formula	space group	system	theory	remark	result
3C-SiC	-	Sc dopant on a Si site, 3C polytype, charge 0, spin 1/2, about C3v symmetry, nucleus: Si with 4 C at 1.88 Å, 4.53 Å from the atom with the most spin, mean of 3 alike	PBEsol on HSE06 geometries	-	atomic spin population (Voronoi partitioning) 0.007 electrons
monoclinic HfO2	P2_1/c, monoclinic	complex formed by a Lu dopant on a Hf site and an Y dopant on a Hf site, charge -1, spin 1/2, about C1 symmetry, nucleus: Hf with 7 O at 2.04 to 2.26 Å, 3.91 Å from the atom with the most spin	HSE	this charge is never the stable one	atomic spin population (Voronoi partitioning) -0.001 electrons; integrated d spin density inside the atomic PAW sphere -0.001 electrons
monoclinic ZrO2	-	complex formed by a Ti dopant on a Zr site and an Y dopant on a Zr site, charge 0, spin 1/2, about C1 symmetry, nucleus: Ti with 6 O at 1.85 to 2.14 Å, part of the defect, 2.85 Å from the atom with the most spin	r2SCAN on HSE06 geometries	a lower, rearranged state exists	atomic spin population (Voronoi partitioning) -0.018 electrons
cubic GaP	-	complex formed by a Cd dopant on a Ga site and a Cd dopant on a Ga site, charge -1, spin 1/2, about C2v symmetry, nucleus: P with 4 Ga at 2.36 to 2.37 Å, 7.72 Å from the atom with the most spin, mean of 2 alike	r2SCAN on HSE06 geometries	-	atomic spin population (Voronoi partitioning) 0.028 electrons